Computed values

bare, unpassivated (-111) surface of the monoclinic polymorph of HfO2, surface Hf atom (bonded to 6 O, and to C of the adsorbate; 0.8 Å below the adsorbate-free surface's top heavy atom) beside intact adsorbed GaMe3, coverage 0.76 per nm²; PBEsol ΔSCF on r²SCAN+rVV10 geometries (remark: its lab check passed, but had no case like this; less sure for a transition metal in a compound); core-level Hf 4f7/2 binding-energy shift (relative to the substrate's own line): 0.05 eV